Calculated properties

When Al2Rh2CoCrTi2 (space group P-4m2, #115) is calculated with r2SCAN, the αs (opaque sample) is 47 %, the daylight transmission at 10 nm thickness is 18 %, the hyperbolic bandwidth is 0.00 eV and the average imaginary part of the interband relative permittivity (800–2500 nm) is 27.
We ran r2SCAN on HfAuAl (space group P-62m) and found that its αs (opaque sample) is 46 %, its daylight transmission at 10 nm thickness is 21 %, its hyperbolic bandwidth is 0.00 eV and its average imaginary part of the interband relative permittivity (800–2500 nm) is 32.
We ran r2SCAN+rVV10 on Eu4As2O (space group I4/mmm, #139) and found that its αs (opaque sample) is 69 %, its daylight transmission at 10 nm thickness is 60 %, its hyperbolic bandwidth is 0.00 eV and its average imaginary part of the interband relative permittivity (800–2500 nm) is 12.
We ran r2SCAN on Ba4Ir3O10 (space group Cmce) and found that its αs (opaque sample) is 75 %, its daylight transmission at 10 nm thickness is 89 %, its hyperbolic bandwidth is 0.14 eV and its average imaginary part of the interband relative permittivity (800–2500 nm) is 8.4.
We ran r2SCAN+rVV10 on La2SbP (space group R-3m) and found that its αs (opaque sample) is 64 %, its daylight transmission at 10 nm thickness is 48 %, its hyperbolic bandwidth is 0.00 eV and its average imaginary part of the interband relative permittivity (800–2500 nm) is 11.
We ran r2SCAN on stannite-type SnCdCu2Se4 and found that its αs (opaque sample) is 71 %, its daylight transmission at 10 nm thickness is 61 %, its hyperbolic bandwidth is 0.00 eV and its average imaginary part of the interband relative permittivity (800–2500 nm) is 5.2.
When intermetallic HfCoRuGa (space group F-43m, #216) is calculated with r2SCAN, the αs (opaque sample) is 48 %, the daylight transmission at 10 nm thickness is 26 % and the average imaginary part of the interband relative permittivity (800–2500 nm) is 29.
When La6BiAs5 (lanthanum bismuth arsenide) (space group C2/m, #12) is calculated with r2SCAN+rVV10, the αs (opaque sample) is 64 %, the daylight transmission at 10 nm thickness is 46 %, the hyperbolic bandwidth is 0.00 eV and the average imaginary part of the interband relative permittivity (800–2500 nm) is 9.9.
We ran r2SCAN on CuGaO2 (copper gallium oxide) (space group I-42d, #122) and found that its αs (opaque sample) is 84 %, its daylight transmission at 10 nm thickness is 85 %, its hyperbolic bandwidth is 0.00 eV and its average imaginary part of the interband relative permittivity (800–2500 nm) is 5.6.
When tetragonal TiEuO3 is calculated with r2SCAN, the αs (opaque sample) is 79 %, the daylight transmission at 10 nm thickness is 93 %, the hyperbolic bandwidth is 0.00 eV and the average imaginary part of the interband relative permittivity (800–2500 nm) is 9.9.
When NiSiTe (space group Pca21, #29) is calculated with r2SCAN, the αs (opaque sample) is 42 %, the daylight transmission at 10 nm thickness is 11 %, the hyperbolic bandwidth is 0.00 eV and the average imaginary part of the interband relative permittivity (800–2500 nm) is 20.
We ran r2SCAN+rVV10 on Cs2BH4 (space group P21/m, #11) and found that its αs (opaque sample) is 72 %, its daylight transmission at 10 nm thickness is 96 %, its hyperbolic bandwidth is 0.97 eV and its average imaginary part of the interband relative permittivity (800–2500 nm) is 1.3.
When SrScGe (space group P4/nmm) is calculated with r2SCAN, the αs (opaque sample) is 60 %, the daylight transmission at 10 nm thickness is 30 %, the hyperbolic bandwidth is 0.00 eV and the average imaginary part of the interband relative permittivity (800–2500 nm) is 8.6.
We ran r2SCAN on Cu6InO8 (copper indium oxide) (space group Fm-3m, #225) and found that its αs (opaque sample) is 74 %, its daylight transmission at 10 nm thickness is 66 % and its average imaginary part of the interband relative permittivity (800–2500 nm) is 7.2.
When ZnCsSbTe3 (space group Cmcm, #63) is calculated with r2SCAN+rVV10, the αs (opaque sample) is 60 %, the daylight transmission at 10 nm thickness is 35 %, the hyperbolic bandwidth is 0.00 eV and the average imaginary part of the interband relative permittivity (800–2500 nm) is 8.0.
When ScCuBeP2 (space group P3m1) is calculated with r2SCAN, the αs (opaque sample) is 56 %, the daylight transmission at 10 nm thickness is 28 %, the hyperbolic bandwidth is 0.00 eV and the average imaginary part of the interband relative permittivity (800–2500 nm) is 8.3.
We ran r2SCAN on TiZrEuSrO6 (space group F-43m, #216) and found that its αs (opaque sample) is 85 %, its daylight transmission at 10 nm thickness is 94 % and its average imaginary part of the interband relative permittivity (800–2500 nm) is 2.7.
When SnZnAg2Te3S (space group Cm, #8) is calculated with r2SCAN+rVV10, the αs (opaque sample) is 71 %, the daylight transmission at 10 nm thickness is 60 %, the hyperbolic bandwidth is 0.00 eV and the average imaginary part of the interband relative permittivity (800–2500 nm) is 3.4.
When intermetallic CaMgPb (space group Pnma, #62) is calculated with r2SCAN, the αs (opaque sample) is 45 %, the daylight transmission at 10 nm thickness is 11 %, the hyperbolic bandwidth is 0.00 eV and the average imaginary part of the interband relative permittivity (800–2500 nm) is 6.0.
When Na2PdH2 (sodium palladium hydride) (space group I4/mmm, #139) is calculated with r2SCAN, the αs (opaque sample) is 61 %, the daylight transmission at 10 nm thickness is 60 %, the hyperbolic bandwidth is 0.17 eV and the average imaginary part of the interband relative permittivity (800–2500 nm) is 10.
We ran r2SCAN+rVV10 on Sr2EuSe3 (strontium europium selenide) (space group P-3m1, #164) and found that its αs (opaque sample) is 83 %, its daylight transmission at 10 nm thickness is 88 %, its hyperbolic bandwidth is 0.00 eV and its average imaginary part of the interband relative permittivity (800–2500 nm) is 1.5.
We ran r2SCAN+rVV10 on Sb2Te3 (space group Fdd2, #43) and found that its αs (opaque sample) is 37 %, its daylight transmission at 10 nm thickness is 13 %, its hyperbolic bandwidth is 0.00 eV and its average imaginary part of the interband relative permittivity (800–2500 nm) is 40.
We ran r2SCAN+rVV10 on SrSbAs (space group Pm, #6) and found that its αs (opaque sample) is 58 %, its daylight transmission at 10 nm thickness is 33 %, its hyperbolic bandwidth is 0.00 eV and its average imaginary part of the interband relative permittivity (800–2500 nm) is 8.4.
When Hf2SbAs (space group R3m) is calculated with r2SCAN, the αs (opaque sample) is 47 %, the daylight transmission at 10 nm thickness is 23 %, the hyperbolic bandwidth is 0.00 eV and the average imaginary part of the interband relative permittivity (800–2500 nm) is 39.